Simulation summary

Formula	Case	Method	Remark	Result
N vacancy close to the Si3N4/GaN interface for the two polar orientations of GaN	Si3N4/GaN interface #2 (N-polar, (000-1)), 1.8 Å on the amorphous Si3N4 side, bonded to 3 Si	DFT (r2SCAN)	one site in one model; a metastable level in HSE06; the same calculation in HSE06 missed its lab check	0/-1 CTL relative to the GaN VBM 1.27 eV
C on Ga's site with added H near the interface of Al2O3 on GaN(0001)	at a depth of 3.3 Å in GaN, measured from interface 1 between its Ga face (0001) and Al2O3	TASK	one site in one model; a metastable level in HSE06; the passivant doesn't stay bonded at the defect; the same calculation in HSE06 missed its lab check	+2/+1 CTL relative to the GaN VBM 1.86 eV; +1/0 CTL relative to the GaN VBM 1.85 eV
an N vacancy with added 2 F near the interface of HfO2 on GaN(0001)	1.5 Å into the GaN from interface 1, the Ga face, (0001), of GaN against HfO2	hybrid DFT (HSE06)	one site in one model; one charge is only metastable; includes a wider rearrangement of the stack; this method missed its lab check	+1/0 CTL relative to the GaN VBM 4.02 eV; +1/-1 CTL relative to the GaN VBM 3.44 eV
vacant O site near the boundary between Al2SiO5 and GaN(0001)	0.8 Å into amorphous Al2SiO5 from interface 1 (Ga face, (0001), of GaN)	TASK	one site in one model; a lower structure may be missing; the same calculation in HSE06 missed its lab check	+2/+1 CTL relative to the GaN VBM 1.88 eV